Calculated properties

formula  symmetry  theory  compression modulus [GPa]
trigonal BaLaAu₂Zn₂  P3̄m1  r2SCAN  56
orthorhombic La₂Pt₈B  Amm2  r2SCAN  178